Simulation summary

When an O atom (bonded to 2 In and 2 Zn; 3.26 Å from the defect) at interstitial H (charge +1; as a hydroxyl; nearest metals Zn at 2.4 Å, In at 2.5 Å, Zn at 2.8 Å, Zn at 2.9 Å and Ga at 3.2 Å) in amorphous InGaZnO4 with a low mass density of 4.75 g cm⁻³ is calculated with HSE06 on r²SCAN geometries (remark: such values missed their lab check; a learned potential made the glass; includes a lasting rearrangement of the glass), the C_Q(¹⁷O) is -2.75 MHz.